Simulation summary

Measurements on SrSO4 (Pnma) find a shear modulus of 21.4 GPa (celestite, isotropic polycrystalline average). When celestite (strontium sulfate) is calculated with r2SCAN+rVV10, the shear elastic modulus is 25 GPa and the Young's modulus is 68 GPa.
When Ce₃O₆V (R3̄) is calculated with r²SCAN, the shear elastic modulus is 42 GPa and the Young's modulus is 112 GPa.
When CuInO₅V (P2₁/c) is calculated with r2SCAN+U, the shear elastic modulus is 51 GPa and the Young's modulus is 131 GPa.
When Sc2Pd3Ga (P-3m1) is calculated with r²SCAN, the shear elastic modulus is 17 GPa and the Young's modulus is 49 GPa.
We ran r²SCAN on GeSi3 (I-42d) and found that its shear elastic modulus is 66 GPa and its Young's modulus is 160 GPa.
We ran r2SCAN+rVV10 on dehydroxylated pyrophyllite (Al2Si4O11) (P-1) and found that its shear elastic modulus is 38 GPa and its Young's modulus is 93 GPa.
When N₂ScTi₂ (R3̄m) is calculated with r²SCAN, the shear elastic modulus is 103 GPa and the Young's modulus is 262 GPa.
When thallium tetrafluoroaluminate (TlAlF₄) (C2/c) is calculated with r²SCAN, the shear elastic modulus is 30 GPa and the Young's modulus is 76 GPa.
We ran r2SCAN+rVV10 on CaIn₂Sb₂ (P6₃/mmc) and found that its shear elastic modulus is 25 GPa and its Young's modulus is 63 GPa.
When Ag2BeSnS4 (I-4) is calculated with r²SCAN, the shear elastic modulus is 20 GPa and the Young's modulus is 55 GPa.
We ran r²SCAN on Cu2TiSe3 (C2/m) and found that its shear elastic modulus is 29 GPa and its Young's modulus is 74 GPa.
We ran r²SCAN on CoCuN₂Sr₂ (P4₂/mnm) and found that its shear elastic modulus is 46 GPa and its Young's modulus is 118 GPa.